Simulation summary

ordered Sn<sub>0.125</sub>Si<sub>0.875</sub> (R3, #146), (0001) plane strained biaxially by +4.5%, remaining dimensions unchanged by hybrid DFT (HSE06) → energy relative to the unstrained structure 44.49 meV/atom, mean biaxial stress (tension positive) 7.365 GPa
AuSn2Sb (R-3m), +1% biaxial strain in the (0001) plane by PET-OMAD-S (machine-learned potential) → energy relative to the unstrained structure 0.892 meV/atom, mean biaxial stress (tension positive) 0.554 GPa
zinc-blende boron phosphide (F-43m, #216), +2% strain along [110], no Poisson relaxation by r²SCAN+D3(BJ)-ATM → energy relative to the unstrained structure 5.851 meV/atom, stress along the uniaxial loading direction (positive for tension) 7.941 GPa
Zn4InGaO7 (P63/mmc), +1.2% biaxial strain in the (0001) plane by DFT (r2SCAN) → energy relative to the unstrained structure 2.841 meV/atom, mean biaxial stress (tension positive) 3.163 GPa